- Nb5VN3 [Cm]: LDA density of states within about 0.4 eV of the Fermi level 0.500 states/eV per atom
- Sr2AuCu [Fm-3m]: HSE06 calculated band gap 0.00 eV
- C54 RuAl2, uniaxial strain ∥ [010]: +0.75%: LDA (remark: doubtful: the gap is so narrow that the bands may be crossed or inverted) calculated smallest direct gap 1.246 eV
- rhombohedral barium bismuthate, under biaxial strain of +2.25% in the (11-20) plane: r2SCAN+rVV10 mean in-plane stress, positive in tension 3.347 GPa